Simulation summary

| crystal | space group | case | theory | surface energy [J m-2] |
|---|---|---|---|---|
| Ir₅Ge₃ | Pbam | (0 4 1) surface plane | r2SCAN | 1.4 |